[LDA] trigonal ordered Ga0.5Al0.5N (P3m1): ΔE_f = -1.30 eV atom⁻¹
[LDA] tetragonal PbAl2SnO6 (I-42m): ΔE_f = -2.25 eV atom⁻¹
[PBE+rVV10L] rhombohedral Cd2HfGeO6 (R3) (remark: doubtful: it includes the strain energy of another functional's geometry): ΔE_f = -2.02 eV atom⁻¹
[PBEsol] triclinic ScInTiSiO7 (P1): ΔE_f = -2.85 eV atom⁻¹
[vdW-DF-cx] rhombohedral NiAgCu4 (R-3m) (remark: doubtful: it relaxed to a cell whose proportions differ from the given one's by over 8%): ΔE_f = 0.62 eV atom⁻¹
[PBE+U] KVF6 (P42/mcm): ΔE_f = -3.02 eV atom⁻¹
[MS2] hexagonal Ge2SiC (P-6m2) (remark: doubtful: it includes the strain energy of another functional's geometry): ΔE_f = 1.41 eV atom⁻¹
[MACE-MPA-0 (machine-learned potential)] trigonal BeZnS2 (P3m1): ΔE_f = -0.88 eV atom⁻¹